Simulation summary

Formula	Space group	Case	Theory	Remark	Result
ZnBi	Pbca	(001) surface, 8.3 Å film	revPBE+D3(BJ)	doubtful: it includes the strain energy of another functional's geometry	surface energy 0.5 J/m²
NiFe	-	(001) film, about 9 Å thick ({10-10} on the underlying hexagonal axes), with Ru for the outermost Fe	LDA (VWN)	-	net moment 1.0 μB per atom
ordered Sn0.5Ge0.5	No. 166	(11-20) face, 6.6 Å thick hydrogen-passivated film	DFT (PBE)	-	theoretical smallest direct gap 0.794 eV
Ta3W2C5 (tantalum tungsten carbide)	No. 71	-	DFT (PBE)	-	volume 11 Å³ per atom
anhydrite (calcium sulphate)	-	(001) face, film thickness 3.5 Å	DFT (r2SCAN)	-	theoretical smallest direct gap 6.173 eV
ordered Ta0.5Nb0.5S0.5Se1.5	No. 156	-	PBE+D3(BJ)	-	lattice constant a 3.393 Å; lattice constant c 12.08 Å
ordered AgAl0.5Ga0.5Te2	No. 82	-	PET-OMAD-S+D3(BJ) (machine-learned potential)	-	shear modulus (Hill average) 16.15 GPa; Young's modulus (Hill average) 43.96 GPa; highest zone-centre vibration of the computed cell 313.2 cm⁻¹; energy of mixing from AgAlTe2 and AgGaTe2 in the I-42d structure 0.840 meV/atom; Poisson's ratio (Hill average) 0.361; longitudinal speed of sound in a polycrystal 3.545 km/s
A-type lanthana	-	point defect N_O (6-fold site), +1.5% biaxial strain in the (0001) plane, 1/18 doping	PBE+D3	-	net spin moment of the cell 1 μB; largest spin moment on one atom 0.855 μB
Nb2CN	R-3m	-	DFT (PBE)	-	density of states within about 0.2 eV of the Fermi level 0.311 states/eV per atom; mean Fermi velocity 7.452 10⁵ m/s
3R-molybdenum diselenide	No. 160	2D sheet, 4 ML	rev-vdW-DF2	doubtful	ionization potential 5.1 eV
Ba2TiTaO6 (barium titanium tantalum oxide)	No. 123	point defect V_O^0 (next to 1 Ta and 1 Ti), 30-atom simulation cell, with respect to the elemental phases	DFT (PBE)	-	defect formation energy 6.3 eV
SnMgO2 (tin magnesium oxide)	No. 11	point defect Sn_i^0, 32-atom simulation cell	PBE0	doubtful	theoretical widest gap near the Fermi level 1.262 eV